DFT results

At the BEEF-vdW level, a Mo substitutional on Ti (site 2 of 2) in Ti3Zr4N7 (space group P-1) (1 in 6) (remark: doubtful: it includes the strain energy of another functional's geometry) shows a substitution energy of 2.75 eV.
At the r2SCAN level, a neutral vacancy on the Pt sublattice in PtFe4Hf (space group F-43m) (24-atom cell, from the pure elements) shows a formation energy of 4.12 eV.